Simulation summary

Q: What does r2SCAN+D3(BJ) give for monoclinic ScSbSeTe$_{2}$ (P2$_{1}$/m, #11) ((001) plane strained biaxially by -4.5%, remaining dimensions unchanged)?
A: The calculated E$_{g}$ (direct) is 0.872 eV.

Q: What does DFT (r2SCAN) give for tetragonal zirconium tantalum nitride ZrTa$_{2}$N$_{3}$ (I4/mmm, #139)?
A: The density ρ is 12.36 g/cm^3, the mean NN distance is 2.189 angstrom, the a-axis length is 3.149 angstrom, the cell length c is 13.42 angstrom and the average nearest-neighbor distance at the 6-coordinate Ta site is 2.234 angstrom.

Q: What does BLYP+D4 give for cubic LaAlO$_{3}$ (Pm-3m, #221) ((001) plane strained biaxially by +1.5%)?
A: The lowest zone-centre optic mode frequency (negative when imaginary) is 127.9 cm^-1.

Task: estimate the DFT (PBEsol) result for monoclinic intermetallic CoNiAl$_{2}$ (P2/m, #10).
Answer: lowest zone-centre optic mode frequency (negative when imaginary) 88.22 cm^-1

Task: estimate the DFT (PBEsol) result for Au2In3Sb (R3m) (-2.25% biaxial strain in the (0001) plane).
Answer: a-axis length 4.544 angstrom, cell length c 23.78 angstrom, density ρ 10.07 g/cm^3, mean NN distance 2.824 angstrom, distance from antimony to the closest atom in its first coordination shell 2.854 angstrom and distance from Sb to its farthest first-shell neighbor 2.912 angstrom

Q: What does PBE+D3(BJ) give for hexagonal PtSSe (P-6m2, #187)?
A: The density ρ is 9.063 g/cm^3, the mean NN distance is 2.504 angstrom, the a-axis length is 3.484 angstrom, the cell length c is 10.67 angstrom and the average nearest-neighbor distance at the 6-coordinate Pt site is 2.504 angstrom.

Task: estimate the DFT (LDA) result for hexagonal intermetallic Ti$_{2}$Ga (P6$_{3}$/mmc, #194) (under 2.5 GPa pressure) (remark: without LO-TO splitting).
Answer: highest Γ-point phonon frequency 315 cm^-1

Q: What does RPBE give for orthorhombic intermetallic Mn$_{4}$Ga$_{3}$Al (Pmmm, #47) (in the Ti$_{4}$Ga$_{3}$Al lattice)?
A: The calculated energy gap is 0.00 eV.